Calculated properties

At the ωB97M-V/SMD//B3LYP-D4 level, the first intermediate in the cleavage of the Ge–O bond of the GeO₂ cluster model Ge(OGeH₃)(OH)₂-OGeH₃ by HF₂⁻ in water (3 further explicit waters, etchant at 1 mol/L, associative path; at this point: adduct) shows a Ge-O Wiberg bond order (bond to the leaving group) of 0.54, an intrinsic atomic orbital charge on the central Ge of 1.74 e, an intrinsic atomic orbital charge on the leaving O of -0.87 e and a Ge-F Wiberg bond order (new bond) of 0.46.

At the ωB97M-V/SMD//B3LYP-D4 level, the intermediate minimum on the reaction profile for Ge–O scission by OH⁻ in the water-solvated GeO₂ model cluster Ge(OH)₃-OGe(OH)₃ (2 further explicit waters, etchant at 1 mol/L, associative path; at this point: adduct) shows a Ge-O Wiberg bond order (bond to the leaving group) of 0.52, an intrinsic atomic orbital charge on the central Ge of 1.71 e and an intrinsic atomic orbital charge on the leaving O of -0.95 e.

At the ωB97M-V/SMD//B3LYP-D4 level, the third transition state in the aqueous cleavage of the Ge-O bond of GeF3-OSi(OH)3 (a cluster model of a silicate of Ge) by HF with H3O⁺ (3 further explicit waters, etchant at 1 mol/L, its parts already together, associative path; at this point: H transfer) shows a Ge-O Wiberg bond order (bond to the leaving group) of 0.45, an intrinsic atomic orbital charge on the central Ge of 1.87 e and an intrinsic atomic orbital charge on the leaving O of -0.88 e.

At the ωB97M-V/SMD//B3LYP-D4 level, the fourth intermediate in the aqueous cleavage of the Ge-O bond of Ge(OH)F2-OSiH3 (a cluster model of SiGe's oxide) by H3PO4 (3 further explicit waters, etchant at 1 mol/L, associative path; at this point: adduct) shows a Ge-O Wiberg bond order (bond to the leaving group) of 0.35, an intrinsic atomic orbital charge on the central Ge of 1.78 e and an intrinsic atomic orbital charge on the leaving O of -0.81 e.